Computed values

Ru2NiAl4 in R-3m, no. 166 | MACE-MPA-0 (machine-learned potential) | heat of formation -0.56 eV atom⁻¹